DFT results

MgCoTi2O6 in R3 / rigid-ion Morse (force field) / frequency of the lowest Γ-point optical mode (negative values denote imaginary frequencies): 166.5 cm^-1
As2 Mg3 in P3̄m1, constrained to the Mg₃Sb₂ lattice / r2SCAN / frequency of the lowest Γ-point optical mode (negative values denote imaginary frequencies): -80.12 cm^-1
In2 Li1 Ru1 in Fm3̄m, (110)-plane biaxial strain: +4.5%, cell clamped out of plane / PBEsol / frequency of the lowest Γ-point optical mode (negative values denote imaginary frequencies): 94.54 cm^-1
ordered ZnSe₀.₅Te₀.₅ in R3m, [0001] axis strained uniaxially by +2% / PBEsol / frequency of the lowest Γ-point optical mode (negative values denote imaginary frequencies): 47.43 cm^-1
Hf1 O6 Ti1 Zr1 in P3m1 / PBE / frequency of the lowest Γ-point optical mode (negative values denote imaginary frequencies): -182.6 cm^-1 / average electronic part of the relative permittivity: 6.888 / isotropically averaged refractive index n(λ → ∞): 2.624
In1 O7 Sc1 Si2 in C2 / PBE / frequency of the lowest Γ-point optical mode (negative values denote imaginary frequencies): 118.2 cm^-1
B2 AuZn, (001)-plane biaxial strain: -3.6%, cell clamped out of plane / PBEsol / frequency of the lowest Γ-point optical mode (negative values denote imaginary frequencies): 175.6 cm^-1
ordered Al₀.₇₅In₀.₂₅P in P4̄3m, (001) biaxial strain, ε = +1% / SevenNet-l3i5 (machine-learned potential) / frequency of the lowest Γ-point optical mode (negative values denote imaginary frequencies): 102.3 cm^-1